Calculated properties

Q: What does PBEsol give for GeMnZr (space group P6̄2m, #189) (spins parallel)?
A: The atomic volume is 16.0 Å^3/atom.

Q: What does MACE-MPA-0 (machine-learned potential) give for Cs₂CuF₆Tl (space group Fm3̄m, #225)?
A: The atomic volume is 18.4 Å^3/atom.

Task: estimate the r2SCAN result for AlGa₄NP₄ (space group P1, #1) (-0.8% biaxial strain in the (001) plane) (remark: doubtful).
Answer: conduction-band effective mass 0.35 m₀

Task: estimate the LDA result for O₃SSr₄ (space group P4̄3m, #215).
Answer: conduction-band effective mass 0.39 m₀

Q: What does r²SCAN+D3(BJ) give for Pt₂Se₆V (space group P3̄m1, #164)?
A: The DOS within ~0.2 eV of EF is 0.350 states/eV per atom, the spin polarization near EF is 65.97 % and the largest local magnetic moment (spin contribution) is 1.662 Bohr magnetons.

Task: estimate the SevenNet-l3i5 (machine-learned potential) result for AsAuF₆ (space group Fm3̄m, #225).
Answer: atomic volume 19.4 Å^3/atom

Task: estimate the HSE06 result for AuO₆ScSr₂ (space group Fm3̄m, #225) (at 9 GPa) (remark: doubtful).
Answer: reciprocal of the direction-averaged inverse hole effective mass 2.336 m₀

Q: What does AM05 give for N₄S₃SeSr₁₀ (space group P1, #1) (-2% biaxial strain in the (010) plane)?
A: The reciprocal of the direction-averaged inverse hole effective mass is 1.802 m₀.

Task: estimate the optB88-vdW result for Ge₂NbSi₂Ti (space group C2, #5).
Answer: calculated energy gap 0.00 eV

Q: What does r2SCAN give for V2PdAuS4 (space group P312) (+1% uniaxial strain along [0001], other dimensions held)?
A: The mean nearest-neighbour distance is 2.333 Å, the shortest V–neighbor distance in the first coordination shell is 2.333 Å and the longest center-to-vertex distance in the V coordination polyhedron is 2.348 Å.

Q: What does r2SCAN give for FeMnPtAu5 (space group Pmm2)?
A: The atomic volume is 16.5 Å^3/atom.

Q: What does rSCAN give for Al₂BiSb (space group R3̄m, #166)?
A: The calculated energy gap is 0.00 eV.

Q: What does rSCAN give for PbSe₂Sn₂Te (space group P3m1, #156) (remark: doubtful: the gap is so narrow that the bands may be crossed or inverted)?
A: The calculated minimum direct band gap is 0.132 eV.

Task: estimate the r2SCAN result for Ni2Ge (space group P4/nmm) (-1% biaxial strain in the (001) plane).
Answer: atomic volume 12.0 Å^3/atom

Q: What does LAK give for HfIrSn (space group F4̄3m, #216) (remark: doubtful: it includes the strain energy of another functional's geometry)?
A: The ΔE relative to P6̄2m is -61.68 meV atom⁻¹.

Task: estimate the HSE06 result for Ag6GeSO8 (space group I41/amd) (-1% biaxial strain in the (001) plane).
Answer: calculated minimum direct band gap 0.822 eV

Task: estimate the vdW-DF3-opt1 result for B2 IrTi.
Answer: heat of formation -0.80 eV/atom

Q: What does PBEsol give for C₂SiTi (space group P6₃mc, #186) (on the lattice of HfSiC2)?
A: The conduction-band effective mass is 0.79 m₀.

Q: What does PBEsol give for Gd₂Mo₂O₇ (space group C2/m, #12)?
A: The calculated density is 6.011 g/cc, the mean nearest-neighbour distance is 1.955 Å, the lattice parameter a is 6.584 Å, the cell parameter along the b axis is 9.754 Å, the cell parameter along the c axis is 5.376 Å and the conventional unit cell angle β is 98.27 deg.

Task: estimate the PBEsol result for Co4Au5 (space group I4/mmm).
Answer: heat of formation 0.21 eV/atom

Q: What does vdW-DF3-opt2 give for F₅KPb₂ (space group I4/mmm, #139)?
A: The elastic constant C33 is 31.48 GPa, the elastic constant C44 is 12.04 GPa, the Poisson's ratio (Voigt–Reuss–Hill average) is 0.249, the longitudinal wave velocity of the polycrystalline aggregate is 2.896 km s⁻¹, the polycrystalline transverse sound velocity is 1.675 km s⁻¹ and the Debye temperature derived from elastic moduli is 212.2 K.

Q: What does AM05 give for PbCaSn2O6 (space group P4/mmm) (remark: without LO-TO splitting)?
A: The highest-frequency Γ mode without LO–TO splitting is 800 cm-1.

Task: estimate the LDA result for HfN₃Ti₂ (space group C2/m, #12) (+1% biaxial strain in the (010) plane).
Answer: DOS within ~0.4 eV of EF 0.399 states/eV per atom, elastic strain energy 4.308 meV atom⁻¹ and half-trace of the in-plane stress tensor (compression negative) 6.614 GPa

Task: estimate the SOGGA result for SeZr (space group P6₃/mmc, #194).
Answer: elastic constant C13 96.42 GPa, elastic constant C33 274.6 GPa, elastic constant C44 153.6 GPa, Poisson's ratio (Voigt–Reuss–Hill average) 0.238, longitudinal wave velocity of the polycrystalline aggregate 5.802 km s⁻¹ and polycrystalline transverse sound velocity 3.403 km s⁻¹

Task: estimate the PBEsol result for AlCu₄Sc₅ (space group P4/mmm, #123) (+1.5% uniaxial strain along [100]).
Answer: atomic volume 17.1 Å^3/atom

Q: What does r2SCAN give for Au₂NaO₄P (space group I4̄2m, #121)?
A: The R at 589 nm is 16.29 %, the 589 nm refractive index is 2.296, the imaginary refractive index (589 nm) is 0.327, the 193 nm refractive index is 1.726 and the imaginary refractive index (193 nm) is 0.736.

Q: What does PBEsol give for Mg2Cd6S5Se3 (space group P3m1)?
A: The atomic volume is 25.5 Å^3/atom.

Task: estimate the PBEsol result for cubic perovskite NaO₃Ta.
Answer: ΔE relative to Fd3̄m -80.26 meV atom⁻¹

Q: What does AM05 give for Ga₅PtSc₃ (space group P6̄2m, #189) (remark: doubtful: it includes the strain energy of another functional's geometry)?
A: The heat of formation is -0.84 eV/atom.

Task: estimate the HISS+SOC result for In2AsAl2P5 (space group I-4m2).
Answer: calculated energy gap 0.00 eV

Task: estimate the LDA result for In3GaSe4 (space group R3m) (+2% biaxial strain in the (0001) plane, other dimensions held) (remark: doubtful: the gap is so narrow that the bands may be crossed or inverted).
Answer: calculated minimum direct band gap 0.145 eV

Task: estimate the AM05 result for Co₂NiPdPt₂ (space group P4mm, #99) (+1.5% biaxial strain in the (001) plane, other dimensions held).
Answer: DOS within ~0.2 eV of EF 1.186 states/eV per atom, spin polarization near EF -65.48 % and largest local magnetic moment (spin contribution) 1.907 Bohr magnetons